Computed values

## bare Si(100)-p(2x2) slab with buckled dimers compared with an amorphous HfO$_2$ slab terminated by 6.7 OH per nm², initial uptake of methylsilane with no inhibitor, precursor supplied at 10 Pa
transition-state theory on HSE06-D3(BJ)//r²SCAN+rVV10 (no better than guessing on published processes) results
remark: r2SCAN+rVV10 missed its lab check on sticking probabilities; first steps on ideal surfaces, not a film's selectivity; one patch of a glass that a learned potential made; this approach missed its lab check on selectivity; uptake on bare Si may be too low
base-10 logarithm of the relative uptake rate on bare silicon versus HfO$_2$ at 400 °C: 4.5
base-10 logarithm of the relative uptake rate on bare silicon versus HfO$_2$ at 500 °C: 3.9